First-principles data

When AlMeCl2 adsorbed on Si(100)-(2×1), with one OH and one H on each dimer, and every OH on the same side of the row (molecular adsorption, coverage 0.85 nm⁻²) is calculated with r²SCAN+rVV10 (remark: some Bader basins are ill defined), the net Bader charge on the adsorbate is 0.02 e.

We ran CCSD(T)//ωB97X-D3(BJ) on the gas-phase dissociation AlH2(NCO) → AlH2 + NCO (remark: not checked against measurements) and found that its bond dissociation energy at 0 K is 5.36 eV.